Simulation summary

Calculations on an isolated neutral Ni–In atom pair (lowest electronic state located, positive if the negative end points away from In) with scalar-relativistic r2SCAN yield a dipole moment function μ(R) at R = 0.3 Å of 1.39 D, a dipole moment function μ(R) at R = 0.35 Å of 0.97 D, a dipole moment function μ(R) at R = 0.4 Å of 1.65 D, a dipole moment function μ(R) at R = 0.45 Å of 1.43 D, a dipole moment function μ(R) at R = 0.5 Å of -0.87 D and a dipole moment function μ(R) at R = 0.6 Å of -0.23 D.